{"compound": "InY3Tl4S8", "space_group": "R-3m", "method": "r2SCAN+rVV10", "E_form [eV per atom]": -1.46}
{"compound": "AlMg5Sc2", "space_group": "Amm2", "method": "DFT-r2SCAN", "(ρλ)_max (worst transport axis) [×10⁻¹⁶ Ω m²]": 21.1}
{"compound": "FeMn3P4", "space_group": "Pm", "method": "DFT-r2SCAN", "mean Mn Bader volume [Å^3]": 9.4, "mean Fe Bader volume [Å^3]": 9.7, "mean P Bader volume [Å^3]": 14.7}
{"compound": "C9H10AgNO3", "space_group": "P21", "method": "DFT-r2SCAN", "non-SOC r2SCAN band gap [eV]": 3.44}
{"compound": "TlK4F5", "space_group": "I4/m", "method": "DFT-r2SCAN", "electron mass m* in the basal (ab) plane [m0]": 1.2, "c-axis electron effective mass [m0]": 1.1}
{"compound": "Ag2RhLa", "space_group": "I4/mmm", "method": "DFT-r2SCAN", "mean La Bader volume [Å^3]": 19.4, "mean Rh Bader volume [Å^3]": 21.3, "mean Ag Bader volume [Å^3]": 19.5}
{"compound": "C13H19N5O3", "space_group": "P-1", "method": "r2SCAN+rVV10", "mean Bader effective charge Q_B of C [e]": 0.66, "mean Bader effective charge Q_B of H [e]": 0.09, "mean Bader effective charge Q_B of O [e]": -1.25, "mean Bader effective charge Q_B of N [e]": -1.32}
{"compound": "Sn2Pt3Pd3", "space_group": "Pmmm", "method": "DFT-r2SCAN", "interband contribution to ε_2 at 0.5 eV": 21, "interband contribution to ε_2 at 0.75 eV": 27, "interband contribution to ε_2 at 1 eV": 32, "interband contribution to ε_2 at 1.25 eV": 40, "interband contribution to ε_2 at 1.5 eV": 52, "interband contribution to ε_2 at 2 eV": 38}